First-principles data

Task: estimate the r2SCAN on r2SCAN+rVV10 geometries result for a Si atom (bonded to 4 O, and to W of the surface) of intact adsorbed Si(OEt)4 on adsorbate-free W(110) (θ = 0.88 nm⁻²) (remark: partly dissociated, with a bond stretched by over 18%; at best metastable, as a reacted form is lower).
Answer: ground-state partial charge on Si from Bader analysis 2.20 e, Bader charge of Si with the core hole (hole charge included) 2.00 e and ΔN_Bader of the adsorbate (core-hole state minus ground state, overestimates charge transfer) 0.90

Task: estimate the PBEsol result for polar orthorhombic (Pca21) HfO2 with Ca on 6.25% of the cation sites and compensating vacancies on 3.12% of the O sites ((001) film at -2% biaxial strain, one quasi-random Hf30Ca2O62 cell, lowest unconstrained path found for polarization reversal in 32 formula units) (remark: not checked against measurements; the path passes a structure below both polar states).
Answer: ferroelectric switching barrier 25.9 meV per formula unit